First-principles data

hybrid DFT (HSE06) run on CaAgBi [Cmc21], Mg incorporated on the Ag sublattice (MgAg), sublattice concentration 1/8 finished: calculated occupied-unoccupied gap = 0.000 eV
DFT (r2SCAN) run on AgGaOS (001) surface [P21/c], thickness t = 11.6 Å finished: CBM depth below vacuum = 4.38 eV
r²SCAN-L run on Ga3Bi (0001) surface [P63/mmc], thickness t = 11.5 Å (remark: doubtful: it includes the strain energy of another functional's geometry) finished: surface energy σ = 0.35 J/m2
MACE-MPA-0 (machine-learned potential) run on MgTiAu4 [Cmmm] (remark: without LO-TO splitting) finished: ω_max(Γ) = 244 cm⁻¹
DFT (r2SCAN) run on ordered Cd0.8Zn0.2S0.8Se0.2 (11-20) surface [R3m], thickness t = 8.2 Å finished: surface energy σ = 0.44 J/m2
GFN1-xTB (tight binding) run on 6H-SiC [P63mc], Ru substituting for Si (site 2 of 3), 1 in 24 finished: calculated largest eigenvalue gap in the neighborhood of the Fermi level = 0.794 eV, calculated occupied-unoccupied gap = 0.794 eV; vs experimental value: undoped SiC (6H, P63mc): band gap = 3.02 eV (298 K)
SCAN+rVV10 run on Cs2MgCrH6 [P-3m1] (remark: doubtful) finished: m_h* (harmonic average over directions) = 3.285 m0
r²SCAN-L run on Sn2PtS4Se2 [Cm], isolated sheet, 1L nanosheet finished: electron effective mass m* = 0.81 m0
DFT (PBEsol) run on CsCdAs (100) surface [P4/nmm], thickness t = 13.8 Å finished: CBM depth below vacuum = 2.54 eV
PET-OMat-S (machine-learned potential) run on ordered GeS0.5Se0.25Te0.25 [R3m] finished: stiffness matrix element C44 = 25.96 GPa, Poisson's ratio (Voigt–Reuss–Hill average) = 0.266, longitudinal wave velocity of the polycrystalline aggregate = 3.472 km s⁻¹, polycrystalline shear wave velocity = 1.960 km s⁻¹, elastic Debye temperature θ_D = 226.2 K
DFT (r2SCAN) run on InGaAl4As6 [Pm] finished: lattice parameter a = 7.043 angstrom, length of lattice vector b = 4.060 angstrom, lattice parameter c = 9.950 angstrom
DFT (PBEsol) run on NaMgCuF6 (11-20) surface [P312], thickness t = 7.7 Å finished: surface energy σ = 0.59 J/m2
r²SCAN+rVV10 run on Sc2In2GaN5 [R-3m], neutral Sc vacancy, 30-atom cell, from the pure elements finished: energy of formation = 9.61 eV
hybrid DFT (HSE06) run on MnCuGa [P-6m2] finished: density of states within about 0.2 eV of the Fermi energy = 0.342 states/eV per atom, degree of spin polarisation around E_F = -53.17 %, largest local spin magnetic moment μ_spin = 4.047 Bohr magnetons
r²SCAN+rVV10 run on PdTeI [P42/mmc], Co incorporated on the Pd sublattice (CoPd), sublattice concentration 1/8 finished: substitutional energy = 0.25 eV
SevenNet-0 (machine-learned potential) run on CrMoAs2 (010) surface [Pmc21], thickness t = 6.2 Å finished: surface energy σ = 1.93 J/m2
DFT (r2SCAN) run on LaYOs4 [F-43m], Lu incorporated on the Y sublattice (LuY), sublattice concentration 1/4 finished: density of states within about 0.4 eV of the Fermi energy = 1.019 states/eV per atom
DFT (PBEsol) run on SrY2Ag2Al7 [C2/m], neutral native Sr interstitial (Sr(i)), 36-atom supercell, referenced to the pure elements finished: energy of formation = 3.98 eV
RS-DDH run on BeInAlSe4 [I-4] finished: calculated largest eigenvalue gap in the neighborhood of the Fermi level = 2.718 eV, calculated occupied-unoccupied gap = 2.718 eV
hybrid DFT (HSE06) run on Ge9C (11-20) surface [R3m], thickness t = 7.8 Å finished: valence band maximum below the vacuum level = 4.72 eV
SOGGA run on Cu5Al, (10-10) film, about 8 Å thick ({11-20} on the underlying hexagonal axes), with Ru for the outermost Cu finished: density of states within about 0.2 eV of the Fermi energy = 0.830 states/eV per atom
DFT (r2SCAN) run on Cu2HgSnSeS3 [Cm] finished: formation energy = -0.37 eV atom⁻¹
optB88-vdW run on Cd2Hg2Zn3Te7 [Cm], neutral Cd vacancy (VCd) (site 1 of 2), 42-atom supercell, referenced to the pure elements (remark: doubtful: it includes the strain energy of another functional's geometry) finished: energy of formation = 1.42 eV
WC run on Hf4AlC2Sb [P-6m2], Bi incorporated on the Sb sublattice (BiSb), sublattice concentration 1/4 finished: density of states within about 0.4 eV of the Fermi energy = 0.376 states/eV per atom
AM05 run on WPt3 (100) surface [Pmmn], thickness t = 9.1 Å finished: workfunction = 5.32 eV
HSE06+D3 run on Ga2TeSe [P2/m] finished: volumetric mass density = 5.099 g/cm³, average nearest-neighbour interatomic distance = 2.496 angstrom, lattice parameter a = 6.786 angstrom, length of lattice vector b = 3.940 angstrom, lattice parameter c = 8.663 angstrom, conventional unit-cell parameter β = 103.3 °
sX-LDA run on ordered Cd0.6Zn0.4S, film with its surfaces parallel to the (100) planes, ~8 Å thick ({110} of the parent cubic lattice), outermost S replaced by Se finished: calculated bandgap energy = 2.37 eV
LDA (VWN) run on MgZrSb (001) surface [I4/mmm], thickness t = 22.1 Å (remark: doubtful: it includes the strain energy of another functional's geometry) finished: surface energy σ = 0.68 J/m2
PBEsol+DMFT run on Cs2NaMnH6 [P-3m1] finished: largest local d moment surviving at long times in the paramagnet = 2.257 Bohr magnetons, largest instantaneous d-electron local moment = 2.535 Bohr magnetons
DFT (LDA) run on Pt3NiO8, neutral Ni-on-Pt antisite in a sheet, 36-atom cell finished: CBM depth below vacuum = 6.82 eV
PBEsol+D3(BJ) run on LaInOSe2 [P4/nmm], (100) surface, 4.1 Å film finished: valence band maximum below the vacuum level = 5.15 eV
DFT (r2SCAN) run on Ca3RhIn3Ge2 [P-62m] finished: density of states within about 0.2 eV of the Fermi energy = 0.586 states/eV per atom